DFT results

BEEF-vdW run on In6BiSb2Se3 [C2/m] (remark: doubtful: the cell and its end members may not have kept one structure) finished: alloy formation enthalpy from the P4/mmm parent compounds In2SbSe and In2BiSe = 0.403 meV atom⁻¹
r2SCAN run on In6Bi2SbSe3 [#12] (remark: doubtful: the cell and its end members may not have kept one structure) finished: alloy formation enthalpy from the P4/mmm parent compounds In2SbSe and In2BiSe = 0.107 meV atom⁻¹